Simulation summary

crystal  space group  case  functional  remark  p-orbital spin population in the atom's PAW sphere [electrons]
theta-Al₂O₃  -  Hᵢ–Mg_Al, charge +1, spin 1/2, on the Al site with 6 O at a mean 1.93 Å, about C1 symmetry, nucleus: O with 3 Al at 1.77 to 1.87 Å, 2.63 Å from the atom with the most spin  HSE06  HSE06, which gave the structure, may spread the hole too far  0.050
wurtzite AlN  P63mc  Be on Al's site next to Mg on Al's site, charge 0, spin 1, about C1 symmetry, nucleus: Be with 3 N at 1.68 to 1.70 Å, part of the defect, 2.58 Å from the atom with the most spin  HSE06  -  -0.006
zircon (ZrSiO₄)  -  Hᵢ–Al_Si, charge +1, spin 1/2, about C1 symmetry, nucleus: O with 1 Si at 1.63 Å and 2 Zr at 2.13 to 2.34 Å, 2.68 Å from the atom with the most spin  HSE06  -  0.053
MgO  -  Li_Mg center, charge +1, spin 1, about Cs symmetry, nucleus: O with 6 Mg at 2.08 to 2.14 Å, 2.96 Å from the atom with the most spin, mean of 2 alike  HSE06  HSE06, which gave the structure, may spread the hole too far  0.030
cassiterite (SnO₂)  -  V_O–Ga_Sn, charge +2, spin 1/2, about Cs symmetry, nucleus: O with 1 Ga at 1.96 Å and 2 Sn at 2.11 Å, 2.74 Å from the atom with the most spin, mean of 2 alike  HSE06  -  0.026
ordered Hf₀.₅Zr₀.₅O₂  Pc, no. 7  S_O center, polar orthorhombic phase, Hf and Zr in alternate (001) planes, charge +1, spin 1/2, on the O site with 2 Hf and 1 Zr at a mean 2.11 Å, about C1 symmetry, nucleus: O with 2 Zr at 2.14 to 2.28 Å and 2 Hf at 2.15 to 2.30 Å, 2.75 Å from the atom with the most spin  HSE06  this charge is never the stable one  0.046
anatase TiO2  I41/amd  Cr on Ti's site, charge +2, spin 1, about Cs symmetry, nucleus: O with 3 Ti at 1.92 to 1.99 Å, 4.35 Å from the atom with the most spin, mean of 2 alike  HSE06  a lower, rearranged state exists; the ground state is unsure  0.025
cubic diamond (C)  -  O_C–Be_C, charge +1, spin 1/2, about Cs symmetry, nucleus: Be with 3 C at 1.63 to 1.75 Å and 1 O at 1.64 Å, part of the defect, 1.75 Å from the atom with the most spin  HSE06  -  0.097
h-BN  P6₃/mmc, no. 194  Al_B–Al_B, at the measured lattice, charge +1, spin 1/2, about C2 symmetry, nucleus: N with 3 B at 1.43 to 1.47 Å, 2.42 Å from the atom with the most spin, mean of 2 alike  HSE06  -  0.022
m-HfO₂  -  N_O–In_Hf, charge +3, spin 1/2, on the O site with 3 Hf at a mean 2.08 Å, about C1 symmetry, nucleus: N with 2 O at 1.34 to 1.37 Å and 2 Hf at 2.43 to 2.58 Å, part of the defect and with the most spin  HSE06  -  0.482
bixbyite Y₂O₃  -  V_O–Ca_Y, charge 0, spin 1/2, on the Y site with 6 O at a mean 2.28 Å, about C1 symmetry, nucleus: O with 4 Y at 2.26 to 2.33 Å, 2.3 Å from the atom with the most spin  HSE06  -  0.007
beta-Si₃N₄  -  Agᵢ center, charge -2, spin 1/2, about Cs symmetry, nucleus: N with 3 Si at 1.69 to 1.83 Å, 1.83 Å from the atom with the most spin, mean of 2 alike  HSE06  this charge is never the stable one  0.010
hafnon (HfSiO₄)  -  Si_Hf–N_O, charge -2, spin 1/2, about C1 symmetry, nucleus: O with 1 Si at 1.60 Å and 1 Hf at 2.01 Å, 2.55 Å from the atom with the most spin  HSE06  -  0.014
monoclinic ZrO₂  -  Ti_Zr–Ga_Zr, charge 0, spin 1/2, about C1 symmetry, nucleus: O with 1 Ga at 1.92 Å, 1 Ti at 2.02 Å and 1 Zr at 2.13 Å, 2.49 Å from the atom with the most spin  HSE06  a lower, rearranged state exists  0.051
tetragonal SrTiO₃  I4/mcm, no. 140  Hᵢ–Mg_Ti, charge 0, spin 1/2, about C1 symmetry, nucleus: O with 2 Ti at 1.95 to 1.98 Å and 3 Sr at 2.61 to 2.77 Å, 2.68 Å from the atom with the most spin  HSE06  this charge is never the stable one; some of the distortion may be the host's own  0.048
β-Ga₂O₃  -  Sb_Ga center, charge +1, spin 1/2, on the Ga site with 6 O at a mean 2.00 Å, about Cs symmetry, nucleus: O with 3 Ga at 1.89 to 2.12 Å and 1 Sb at 2.17 Å, 2.17 Å from the atom with the most spin, mean of 2 alike  HSE06  this charge is never the stable one  0.068
sinoite (Si₂N₂O)  -  Co_Si center, charge -1, spin 2, about C1 symmetry, nucleus: N with 2 Si at 1.68 Å and 1 Co at 1.88 Å, 1.88 Å from the atom with the most spin, mean of 2 alike  HSE06  -  0.114
GaN  -  Nᵢ–Si_Ga, charge +1, spin 1/2, about Cs symmetry, nucleus: N with 4 Ga at 1.92 to 1.95 Å, 2.85 Å from the atom with the most spin, mean of 2 alike  HSE06  -  0.015
alpha-quartz SiO₂  P3₂21, no. 154  Naᵢ–Ge_Si, charge 0, spin 1/2, about C1 symmetry, nucleus: O with 1 Si at 1.60 Å, 1 Ge at 1.84 Å and 1 Na at 2.34 Å, 1.84 Å from the atom with the most spin  HSE06  this charge is never the stable one  0.018
hexagonal La2O3  P-3m1  Hf on La's site next to a vacancy of La, charge +1, spin 1/2, about C1 symmetry, nucleus: O with 1 O at 1.33 Å and 2 La at 2.63 to 2.79 Å, part of the defect and with the most spin  HSE06  a lower, rearranged state exists  0.468